{"compound": "α-cristobalite SiO2(101) with 4.9 single silanols per nm²", "system": "C atom (in C3H9O3Si; bonded to 3 H and Si; one of 2 alike) of the adsorbed product of the step O-SiMe3* + O3 → O-SiMe2(OOOMe)* (earlier: SiMe3(NMe2) binds at O-H and loses NMe2 as HNMe2), coverage 0.61 per nm²", "method": "r²SCAN+rVV10", "remark": "the product may have lower forms", "C-H bond distance [Å]": 1.09, "C-Si bond distance [Å]": 1.84, "height above the topmost non-hydrogen atom of the adsorbate-free surface [Å]": 1.4}